DFT results

We ran r2SCAN on the Ru-Sn compound RuSn4 in I4/mmm, no. 139 and found that its mean atomic volume is 24.1 Å3/atom.